First-principles data

| crystal | space group | system | theory | remark | result |
|---|---|---|---|---|---|
| a Ga vacancy with added 3 H near the interface of Al2SiO5 on GaN(0001) | - | 3.5 Å into the GaN from interface 1, the Ga face, (0001), of GaN against Al2SiO5 | TASK | one site in one model; shallow levels aren't counted; includes a wider rearrangement of the stack; its depth differs with its charge | stable charge with the Fermi level at the VBM of GaN 6 e; stable charge with the Fermi level at the CBM of GaN 0.00 e |
| atomic H adsorbed on amorphous Si3N4 with 4.3 NH2 and 4.3 NH per nm² | - | coverage 0.86 per nm² | r2SCAN+rVV10 | a self-trapped state could be lower; one small patch, and a learned potential made the glass; the surface is metastable, as it has a lower form | nonlocal dispersion term of the adsorption energy -0.11 eV; zero-point energy change on adsorption 0.31 eV; highest harmonic wavenumber of the adsorbate 2866 cm-1 |
| Cu3Al | #59 | self-supporting film (orientation (100), thickness 0.84 nm), 4-layer slab (a shorter than b), T = 300 K, transport along [001] | DFT (r2SCAN) | not checked against measurements | ballistic conductance per width 9.66 G₀/nm; ballistic conductance per cross-sectional area 0.893 ×10¹⁵ S/m²; ratio to the bulk's ballistic conductance per area 0.946; ratio to the bulk's conductivity (at the same constant relaxation time) 0.903 |
| HfO2(-111) (monoclinic, chlorinated surface, 9.2 Cl/nm²) | - | reaction Hf(NH2)2* + 2 Cl* → Hf vacancy + HfCl2(NH2)2(g) at a top Hf atom (originally bonded to 4 O and 3 Cl), simulation cell with a 1.31 nm² cross-section parallel to the surface | r2SCAN+rVV10 | not checked against measurements; includes the strain of a crowded layer; may include a rearrangement of the surface | desorption energy of the etch product 3.18 eV |